Computed values

SevenNet-0 (machine-learned potential) gives a neutral silicon-site vacancy (VSi) (next to 4 Ir) in cubic Ir3Si7 (space group Im-3m) (supercell size: 40 atoms, chemical potential limit: Ir-rich) a formation energy E_f of -1.37 eV.
HISS gives germanium-site silicon (SiGe) (site 3 of 5) in trigonal SnGe11 (space group P31m) (1 out of 66) a theoretical largest energy gap near the Fermi level of 0.726 eV and a theoretical HOMO-LUMO energy gap ΔEHL of 0.726 eV.
r2SCAN+D3(BJ) gives TaMo2S3Se3 (space group Cm) a lattice parameter a of 12.63 Å, a b of 3.300 Å, a cell parameter along the c axis of 9.796 Å, a crystallographic density Dx of 6.656 g/cc, a mean nearest-neighbour (NN) spacing of 2.460 Å and a β (conventional cell) of 120.4 deg.
DFT (PBEsol) gives neutral antisite titanium on the palladium sublattice (TiPd) in tetragonal Ti2Pd2GaBi (space group I-42d) (24-atom supercell) (remark: doubtful: the moment doesn't fit the electron count, so bands are partly filled on this k-mesh) a total magnetization of the cell of 3.812 μB and a largest local magnetic moment (spin contribution) of 1.028 μB.
DFT (PBEsol) gives the (110) cubic TaRhCoZn surface (space group F-43m) (thickness t = 8.5 Å) a surface energy σ of 2.21 J/m^2.
r2SCAN meta-GGA gives a neutral barium-site vacancy (VBa) in tetragonal BaZnAlSi2 (space group I-4m2) (supercell size: 25 atoms, reference: pure elements) a formation energy E_f of 2.15 eV.
HSE06 hybrid DFT gives a neutral selenium-site vacancy (VSe) (site 1 of 3) in orthorhombic Cd2SSe (space group Pmm2) (supercell size: 32 atoms, reference: pure elements) (remark: doubtful: it includes the strain energy of another functional's geometry) a formation energy E_f of 2.96 eV.
GAM gives a neutral oxygen-site vacancy (VO) (site 3 of 3) in tetragonal AlZrTaO6 (space group P42nm) (supercell size: 36 atoms, reference: pure elements) (remark: doubtful: it includes the strain energy of another functional's geometry) a formation energy E_f of 6.07 eV.
rVV10 predicts that monoclinic Ni2CuTe4S2 (space group Cm) has a volume of 21.4 A^3/atom.
HSE06 hybrid DFT gives germanium-site vanadium in monoclinic GeCu2O4 (space group C2/c) (1 out of 4) a theoretical largest energy gap near the Fermi level of 2.722 eV and a theoretical HOMO-LUMO energy gap ΔEHL of 0.000 eV.
HSE06 hybrid DFT gives a neutral germanium-site vacancy (VGe) (site 12 of 13) in rhombohedral SnGe13 (space group R3m) (42-atom supercell) a theoretical HOMO-LUMO energy gap ΔEHL of 0.000 eV.
DD-RSH-CAM gives monoclinic Sn2Ge5Se2Te5 (space group Cm) a theoretical largest energy gap near the Fermi level of 0.578 eV and a theoretical HOMO-LUMO energy gap ΔEHL of 0.578 eV.
r2SCAN+D3(BJ) predicts that the (100) surface of In4GaP4As (space group Imm2) (6.2 Å film) has a CBM depth below vacuum of 4.62 eV.
r2SCAN-L predicts that a 2D slab of monoclinic Ta2WS5Se (space group Cm) (2-layer stack) (remark: doubtful) has a vacuum work function of 5.76 eV.
TASK gives CsTlK2S2 (space group Pmn21) a hole effective mass (harmonic mean over directions) of 1.544 mₑ and a median photon energy of the optical transitions of 6.997 eV.
DFT (PBEsol) gives orthorhombic Ta6CN5 (space group Amm2) a theoretical bandgap of 0.00 eV.
DFT (PBEsol) gives the (101) tetragonal LaNi4Ge2 surface (space group I4/mcm) (thickness t = 10.5 Å) a vacuum work function of 3.79 eV.
HISS gives Ta substituting for Zr (site 3 of 3) in ZrNbCN (space group P3m1) (1 in 12) an electronic density of states near the Fermi level (within about 0.4 eV) of 0.199 states/eV per atom.
OFR2 predicts that neutral nitrogen at an interstitial site (N_i) in cubic Rh2CuGe (space group Fm-3m) (32-atom supercell) has an electronic density of states near the Fermi level (within about 0.4 eV) of 0.424 states/eV per atom.
r2SCAN meta-GGA gives the (100) tetragonal TaPd surface (space group P4/nmm) (thickness t = 8.2 Å) a surface energy σ of 2.70 J/m^2.
mBEEF predicts that neutral antisite tellurium on the titanium sublattice (TeTi) (9-fold site) in tetragonal Ti3Te2 (space group I4/mmm) (supercell size: 45 atoms, chemical potential limit: Ti-rich) (remark: doubtful: it includes the strain energy of another functional's geometry) has a formation energy E_f of 1.82 eV.
r2SCAN+SOC predicts that a neutral germanium-site vacancy (VGe) (site 4 of 7) in monoclinic Ge7Si4C (space group Cm) (supercell size: 36 atoms, reference: pure elements) (remark: doubtful: it includes the strain energy of another functional's geometry) has a formation energy E_f of 3.28 eV.
r2SCAN+D3(BJ) gives Br substituting for S in HfSTe (space group P21/m) (1 in 8) a lattice parameter a of 6.552 Å, a b of 3.811 Å, a cell parameter along the c axis of 6.709 Å, a mean distance between the dopant and its 3 nearest neighbours of 2.812 Å and a ΔV_atom/V_atom of 0.376 %.
LAK gives geikielite (MgTiO3) (space group R-3) a theoretical largest energy gap near the Fermi level of 4.221 eV and a theoretical HOMO-LUMO energy gap ΔEHL of 4.221 eV. Measurements on MgTiO3 (R-3) find a band gap of 3.7 eV (geikielite).